First-principles data

bare Pt(111), reaction Me* → CH2* + H* (ligand's decomposition on a metal; following CH4 → Me* + H), 1.07 nm² cell by r2SCAN+rVV10 (remark: its electronic state is in doubt) -> d(C–H) at the TS (bond cleaved) 1.53 Å, lower bound on the imaginary vibrational wavenumber of the transition state 752 1/cm